PtSSe on WSeS was studied in r2SCAN+rVV10 with HSE06 band edges (remark: this method failed a lab check: barrier for holes), where its VBO (bottom layer − the top layer) equals 0.119 eV.
Within r2SCAN+rVV10 with HSE06 band edges, the ZrSSe/PtSeS vdW heterojunction (remark: this method failed a lab check: barrier for holes) is found to have a VBO (bottom layer − the top layer) of -0.388 eV.
the PtTeSe/GaS vdW heterojunction was studied in r2SCAN+rVV10 with HSE06 band edges (remark: this method failed a lab check: barrier for holes), where its VBO (bottom layer − the top layer) equals -1.211 eV.
SnSe2 on CdI2 was studied in r2SCAN+rVV10 with HSE06 band edges (remark: this method failed a lab check: barrier for holes), where its VBO (bottom layer − the top layer) equals -0.178 eV.
the WSeS/PtS2 vdW heterojunction was studied in r2SCAN+rVV10 with HSE06 band edges (remark: this method failed a lab check: barrier for holes), where its VBO (bottom layer − the top layer) equals -0.968 eV.
phosphorene on SiH was studied in r2SCAN+rVV10 with HSE06 band edges (remark: this method failed a lab check: barrier for holes), where its VBO (bottom layer − the top layer) equals -0.138 eV.
the MoxW1−xSe2 (x = 0.25)/MoSeTe vdW heterojunction was studied in r2SCAN+rVV10 with HSE06 band edges (remark: this method failed a lab check: barrier for holes), where its VBO (bottom layer − the top layer) equals 0.320 eV.
Mo0.25W0.75Te2 on SnS was studied in r2SCAN+rVV10 with HSE06 band edges (remark: this method failed a lab check: barrier for holes), where its VBO (bottom layer − the top layer) equals -0.255 eV.